Calculated properties

1. CsClF6 (space group R-3m): r²SCAN electron effective mass m* 3.30 mₑ
2. Rb3Cd2Br3Cl4 (space group Immm): r²SCAN+rVV10 electron effective mass m* 0.45 mₑ
3. Cs2PdC2O6 (space group C2/m): r²SCAN electron effective mass m* 1.00 mₑ
4. BeZn3Se4 (space group I-42m): r²SCAN electron effective mass m* 0.17 mₑ
5. NpMnLi2O6 (space group R3): r²SCAN electron effective mass m* 1.90 mₑ
6. Re2MgBa3N6 (space group P-3m1): r²SCAN electron effective mass m* 0.90 mₑ
7. V4O5F7 (space group P1): r²SCAN+U electron effective mass m* 2.40 mₑ
8. LaCm3O4Cl4 (space group Amm2): r²SCAN electron effective mass m* 1.80 mₑ
9. UY3Tl4S8 (space group R-3m): r²SCAN+rVV10 electron effective mass m* 1.00 mₑ
10. C18H13N5 (space group P-1): r²SCAN+rVV10 electron effective mass m* 7.00 mₑ
11. PuSrNa2Br8 (space group P2/m): r²SCAN+rVV10 electron effective mass m* 17.00 mₑ
12. TiInAg3Se4 (space group P-43m): r²SCAN+rVV10 electron effective mass m* 1.20 mₑ
13. C10H13O11Pr (space group P-1): r²SCAN+rVV10 electron effective mass m* 2.60 mₑ
14. Sm2LaRb3Te6 (space group C2/m): r²SCAN+rVV10 electron effective mass m* 0.53 mₑ
15. SiH4Se (space group Amm2): r²SCAN+rVV10 electron effective mass m* 0.34 mₑ
16. ReSrO4F (space group C2/m): r²SCAN electron effective mass m* 2.90 mₑ